First-principles data

When the (010) surface of Ru₃GaAl₂ intermetallic (Cmmm) (12.6 Å thin film) is calculated with HSE03, the computed E_gap is 0.00 eV. We ran LDA on In5AlAs3Sb3 (Amm2) and found that its DOS within ~0.4 eV of E_F is 0.372 states/eV per atom.